Within PBEsol + defect scattering theory, the iridium vacancy (VIr) in Al3Ir in P6_3/mmc (remark: not checked against measurements; the lattice has imaginary phonons in one or more functionals) is found to have an isotropic average of the dilute-limit defect resistivity per at.% of 31.9 μΩ cm per at.%. Off-center Cl on Ni's site in Al3Ni5 in Cmmm (Ni(4h), setting with a < b) was studied in LAK + defect scattering theory (remark: not checked against measurements), where its isotropic average of the dilute-limit defect resistivity per at.% equals 41.2 μΩ cm per at.%.